PbMn2F6 (P-31m); DFT (PBEsol); formation energy per atom -2.28 eV atom⁻¹
Mn2Ga2Se5 (P-3m1, no. 164); rVV10 (remark: not the ground state); net magnetic moment μ 1.04 μB per atom
TaNb3P4 (P21/m, no. 11), at 3 GPa; DFT-LDA; average DOS within approximately ±0.4 eV of the Fermi level 0.575 states/eV per atom
cesium hexafluoroiodate(V) (R-3, no. 148); DD-r2SCANH; E_onset (α = 10 μm⁻¹) 7.815 eV; R(589 nm) 4.468 %; real refractive index (589 nm) 1.536; optical extinction coefficient at a wavelength of 589 nm 0.000; real refractive index (193 nm) 1.746; optical extinction coefficient at a wavelength of 193 nm 0.000
TiMoS3Se (R3m, no. 160); rVV10; lowest zone-center optical phonon frequency (negative if imaginary) 29.04 cm^-1
TiW2Al5 (P4/mmm, no. 123); EAM (force field); isotropic shear modulus μ (Hill approximation) 27.03 GPa; modulus of elasticity (Hill average) 74.91 GPa; C11 139.9 GPa; C12 116.9 GPa; C13 92.50 GPa; C33 117.2 GPa
RaPtCl6 (R-3m, no. 166); DFT (PBEsol); formation energy per atom -1.29 eV atom⁻¹
V5Ge (Cmmm, no. 65), +0.75% biaxial strain in the (100) plane; mBEEF; calculated energy band gap 0.00 eV
Hf4MnCu (P4/mmm); optB86b-vdW; net magnetic moment μ 0.03 μB per atom
LuBiO4 (P21/c, no. 14), +0.5% uniaxial strain along [001]; DFT (PBEsol); volume per atom 13.0 A^3/atom
Ag3InAl2Se6 (I-4); HSE06 hybrid DFT; formation energy per atom -0.70 eV atom⁻¹
VS2 (Pa-3); r2SCAN meta-GGA; maximum local spin moment 2.346 μB
In7AlSb8 (Pmm2, no. 25), -4.5% uniaxial strain along [001], other dimensions held; r2SCAN meta-GGA (remark: doubtful: a control may not isolate what it is meant to, or may not be quite as described); mean NN distance 3.016 Å; minimum first-shell distance around In 2.975 Å; largest In–ligand distance in the first coordination shell 3.618 Å
Ta3Nb4Fe (P4/mmm, no. 123), no spin; WC (remark: doubtful: it includes the strain energy of another functional's geometry); relative energy vs. the run started from ferromagnetic order 44.01 meV per Fe atom
PbMn2Cl6 (P-31m, no. 162), +1% uniaxial strain along [0001]; HSE06 hybrid DFT; maximum local spin moment 4.556 μB
Ge4Si7C (P3m1, no. 156), +1.5% biaxial strain in the (0001) plane; HSE06 hybrid DFT; calculated energy band gap 0.00 eV